Simulation summary

- diamond-cubic Ge (space group Fd-3m), interstitial C: HSE06 (remark: an unsure finite-size correction; a lower state may be missing; a charge may not be stable; unreliable, as a larger cell changes the relaxation energy greatly; this method missed its lab check on levels) mean phonon energy ħω for electron capture at q = +1 31 meV